Calculated properties

Formula  Symmetry  Method  Hydrostatic bulk modulus [GPa]
YNi6Ga6  Immm  r2SCAN meta-GGA  148
Sr₈Sb₅I  #82  r2SCAN+rVV10  33.7
Hf₄TiN₄  #87  r2SCAN meta-GGA  225
K₂NaInSb₂  #64  r2SCAN+rVV10  22.8
cubic perovskite BaRuO3  Pm-3m  r2SCAN meta-GGA  175
YCu₃Te₃  #148  r2SCAN meta-GGA  51.0
SrLa₂Co  #166  r2SCAN meta-GGA  20.7
LaYO₂(CN₂)  #156  r2SCAN meta-GGA  115
CsHgF₅  #74  r2SCAN meta-GGA  19.7
W3TeO12  P1  r2SCAN meta-GGA  55.3
Fe₂CoZnN  #123  r2SCAN meta-GGA  190
RhPd2In3  P4/mmm  r2SCAN meta-GGA  144
Sr3W2O9  C2/c  r2SCAN meta-GGA  106
BaCa₂LaRh  #123  r2SCAN meta-GGA  25.5
Ba₂NdAlO₅  #4  r2SCAN meta-GGA  65.5
V₄W  #166  r2SCAN meta-GGA  181